Task: estimate the SevenNet-0 (machine-learned potential) result for orthorhombic Hf₃SiO₈ [Cmmm, #65] (Pmmm order).
Answer: volume 11.5 Å³/atom

Task: estimate the r2SCAN+D3(BJ) result for monoclinic Hg₃S₂Te [C2, #5] (+1.2% biaxial strain in the (100) plane).
Answer: calculated band gap 0.87 eV

Task: estimate the PBE+D3(BJ) result for trigonal Bi₆TeSe₅ [P3m1, #156] (+2% biaxial strain in the (0001) plane).
Answer: lattice constant a 4.338 Å, lattice constant c 22.32 Å, density 8.109 g/cm³, mean distance to the nearest neighbour 2.983 Å, shortest distance from Te to its first shell of neighbours 3.068 Å and longest distance from Te to its first shell of neighbours 3.068 Å

Q: What does PBE0 give for Hf2ZrTiO8 [P-4m2] (+2.4% biaxial strain in the (001) plane)?
A: The calculated smallest direct gap is 4.714 eV.